Simulation summary

| compound | space group | case | theory | electron work function [eV] |
|---|---|---|---|---|
| tetragonal Sc<sub>2</sub>Zr<sub>2</sub>Ag(110) slab | I4/mmm | thickness t = 9.0 Å | DFT-LDA | 3.71 |
| tetragonal Zr<sub>2</sub>MoAu(110) slab | P4/mmm | thickness t = 7.2 Å | HSE03+SOC | 4.11 |
| Ta7Mo | I4/mmm | (100) surface, 9.2 Å film | HSE06 hybrid DFT | 4.89 |
| orthorhombic BaSr<sub>2</sub>Pd<sub>2</sub>(100) slab | Cmc2<sub>1</sub> | thickness t = 4.5 Å | vdW-DF3-opt2 | 2.37 |